DFT results

According to DFT-PBE, CoAl (cobalt aluminide) (No. 25) (-0.75% uniaxial strain along [001]) has an electronic density of states near the Fermi level (within about 0.2 eV) of 0.765 states/eV per atom, a spin polarization around the Fermi energy of -41.46 % and a maximum local spin moment of 1.246 μ_B. At the DFT (r2SCAN) level, Al$_{3}$GaS$_{4}$ (No. 121) (at 5 GPa) shows an electronic density of states near the Fermi level (within about 0.2 eV) of 0.072 states/eV per atom. At the rev-vdW-DF2 level, Ge$_{2}$PdPt$_{3}$Si$_{2}$ (No. 6) (on the lattice of PdNi3Ge2Si2) shows an electronic density of states near the Fermi level (within about 0.2 eV) of 0.219 states/eV per atom. At the DFT (r2SCAN) level, Si$_{6}$Ta$_{2}$Zr (No. 21) (-1.6% biaxial strain in the (010) plane) shows an electronic density of states near the Fermi level (within about 0.2 eV) of 0.201 states/eV per atom, a total energy per atom referenced to zero strain of 11.53 meV per atom and a mean in-plane stress σ$_{∥}$ (positive = tensile) of -7.861 GPa. At the PBE+D3 level, BGaNSb (No. 187) (remark: doubtful) shows an electronic density of states near the Fermi level (within about 0.2 eV) of 0.026 states/eV per atom. At the DFT-PBEsol level, AgCu$_{2}$Sb (No. 216) (at 4 GPa) shows an electronic density of states near the Fermi level (within about 0.2 eV) of 0.327 states/eV per atom and an avg. Fermi velocity v$_{F}$ of 6.252 10⁵ m/s. According to DFT (r2SCAN), AsGaNSb (No. 156) has an electronic density of states near the Fermi level (within about 0.2 eV) of 0.295 states/eV per atom. At the DFT (r2SCAN) level, AgCo$_{3}$ (No. 187) shows an electronic density of states near the Fermi level (within about 0.2 eV) of 0.792 states/eV per atom, an avg. Fermi velocity v$_{F}$ of 3.263 10⁵ m/s, a spin polarization around the Fermi energy of -67.80 % and a maximum local spin moment of 1.932 μ_B. At the DFT-PBE level, Ba$_{2}$O$_{6}$RuZr (No. 225) shows an electronic density of states near the Fermi level (within about 0.2 eV) of 0.275 states/eV per atom, a spin polarization around the Fermi energy of -98.17 % and a maximum local spin moment of 1.390 μ_B. At the AM05+SOC level, NdSe (neodymium monoselenide) (No. 225) (on the lattice of NdTe) shows an electronic density of states near the Fermi level (within about 0.2 eV) of 4.844 states/eV per atom, an avg. Fermi velocity v$_{F}$ of 0.430 10⁵ m/s and a maximum local spin moment of 3.531 μ_B. As measured, unstrained NdSe (cubic, Fm-3m) has an ordered moment of 1.57 μB (for Nd, 4.2 K). According to DFT-PBE, ClFe$_{2}$P (No. 115) has an electronic density of states near the Fermi level (within about 0.2 eV) of 0.823 states/eV per atom, an avg. Fermi velocity v$_{F}$ of 1.667 10⁵ m/s, a spin polarization around the Fermi energy of -79.20 % and a maximum local spin moment of 2.088 μ_B. According to DFT (r2SCAN), Ga$_{3}$Zr (No. 139) has an electronic density of states near the Fermi level (within about 0.2 eV) of 0.258 states/eV per atom and an avg. Fermi velocity v$_{F}$ of 7.951 10⁵ m/s. According to DFT-PBE, Pb$_{3}$Si$_{3}$Sn$_{2}$ (No. 6) (-0.8% biaxial strain in the (001) plane) has an electronic density of states near the Fermi level (within about 0.2 eV) of 0.414 states/eV per atom and a mean in-plane stress σ$_{∥}$ (positive = tensile) of -0.395 GPa. At the DFT-PBEsol level, NbSSe$_{3}$W (No. 156) shows an electronic density of states near the Fermi level (within about 0.2 eV) of 0.488 states/eV per atom. According to DFT-PBE, ZrHf2C2Si (P3m1) (-1.2% biaxial strain in the (0001) plane) has an electronic density of states near the Fermi level (within about 0.2 eV) of 0.262 states/eV per atom. According to DFT-PBEsol, Mo$_{3}$W (No. 65) (-4.5% uniaxial strain along [010], other dimensions held) has an electronic density of states near the Fermi level (within about 0.2 eV) of 0.603 states/eV per atom, an avg. Fermi velocity v$_{F}$ of 7.496 10⁵ m/s and a longitudinal stress in uniaxial tension (+) or compression (−) of -23.24 GPa.